Calculated properties

Compound  Case  Method  Remark  Result
N on O's site with added H near the interface of amorphous Al2O3 on amorphous In3GaZn2O8  6.9 Å into the amorphous In3GaZn2O8 from interface 1  TASK  one site in one model; the glass itself may hold the carrier; includes a wider rearrangement of the stack; an unsure charge correction; its depth differs with its charge; the same calculation in HSE06 missed its lab check  +6/+5 trap level above the valence band edge of amorphous In3GaZn2O8 0.59 eV; +5/0 trap level above the valence band edge of amorphous In3GaZn2O8 0.58 eV
O-site N near the a-HfO2/a-In3GaZn2O8 interface  site with 1 Ga, 1 Hf and 1 Zn neighbors in amorphous In3GaZn2O8, 0.5 Å away from interface 1  DFT (r2SCAN)  one site in one model; a metastable level in HSE06; the glass itself may hold the carrier; the same calculation in HSE06 missed its lab check  +1/0 trap level above the valence band edge of amorphous In3GaZn2O8 0.14 eV